DFT results

Within r²SCAN, Re migration by the vacancy mechanism in Ta2AlC (space group P63/mmc) (on Al's site, paired with a vacancy of Al) is found to have a magnetic moment of Re (at the transition state) of 0 μB, a relaxation volume (at the transition state) of 0.2 Å³, a shortest Re-Al distance (at the transition state) of 2.55 Å and a shortest Re-Ta distance (at the transition state) of 2.59 Å.